Computed values

Compound; Symmetry; System; Theory; Calculated band gap [eV]; experiment
BaCdSbF; P4/nmm; -; GW (G₀W₀@PBE); 0.9; -
In2TeS; #166; -; RPBE; 0.0; -
Sn2GeSiO8; #65; (010) in-plane biaxial strain of -1.5%, no out-of-plane cell relaxation; PBE; 1.7; -
Cd2Zn2S3Te; Pmmm; -; r²SCAN; 0.0; -
Si2GeO6; #5; uniaxial strain ∥ [010]: -1%; HSE06@PBE; 6.6; -
MoWO6; #4; under +2.25% shear between [100] and [010]; PBEsol; 1.3; -
3R-WS2; R3m; -; SCAN; 1.0; optical gap 2.07 eV (3R)
Mg4Se3S5; P1; -; PBE; 0.3; -
AgAu2Ge; #38; using the Au2AgSn cell parameters; optB86b-vdW; 0.0; -
Zn2CdMgO4; #156; uniaxial strain ∥ [11-20]: -1%; PBE; 0.6; -
Sc2YN3; P-3m1; on the lattice of Sc2InN3; TPSS; 0.0; -
Ga2InN3; #20; -; r²SCAN; 1.2; -
TaAlC2; #156; -; AM05; 0.0; -
NbTaLi2O6; #146; -; AM05; 3.5; -
MgCdSSe; Pmm2; -3% biaxial strain in the (001) plane, other dimensions held; GW (G₀W₀@PBE); 3.0; -
c-ZrO2; -; -; PBE0@PBE; 6.0; band gap 5.8 eV (cubic fluorite, indirect)